When Br substituting for S (site 2 of 6) in TaMo3S6Se2 (Pm) (1 in 12) is calculated with r²SCAN+D3(BJ), the substitutional energy is 0.00 eV.
When a neutral Bi-on-Sb antisite (site 2 of 3) in BiSb3Te6 (Cm) (30-atom cell) is calculated with PBE+D3(BJ), the DOS within ~0.4 eV of EF is 0.177 states/eV per atom.
When the rock-salt BaS(110) surface (Fm-3m, cubic) (13.7 Å slab) is calculated with PBE, the CBM depth below vacuum is 1.94 eV. Measurements on BaS (cubic, Fm-3m) find an electron affinity of 0.84 eV (800 K).
We ran r2SCAN on the zinc-blende AlN(110) surface (7.7 Å slab) and found that its CBM depth below vacuum is 2.86 eV. Experimentally, AlN (P63mc) has an electron affinity of 1.9 eV.